Simulation summary

1. nickel diselenide (NiSe2) [P-3m1], +1.2% biaxial strain parallel to (0001): HISS+SOC theoretical electronic band gap 0.00 eV
2. francium sulfide (Fr2S3) [Cmc2_1]: GGA-PBEsol ΔHf -0.81 eV/atom
3. Hf3O8Si [I-42m]: r²SCAN lowest zone-center optical phonon frequency (negative if imaginary) 87.98 1/cm
4. Pb7STe6 [R-3m]: PET-OMAD-S (machine-learned potential) single-crystal elastic constant C44 41.23 GPa, VRH Poisson's ratio 0.294, longitudinal sound velocity vl (polycrystalline) 2.918 km s⁻¹, transverse sound velocity vt of the polycrystalline aggregate 1.577 km s⁻¹, Debye characteristic temperature from elastic data 164.7 K
5. Cu2SiCl6 [R3]: mTASK theoretical electronic band gap 2.85 eV
6. molybdenum vanadium sulfide (MoV2S6) [R-3]: r²SCAN+rVV10 volume 17.4 Å3/atom
7. CCuS2W2 [P3m1]: HSE12s volume 14.2 Å3/atom
8. ordered Sn0.5Ge0.25Si0.25 [R3m], -3% biaxial strain parallel to (0001): evGW0@r²SCAN theoretical electronic band gap 0.52 eV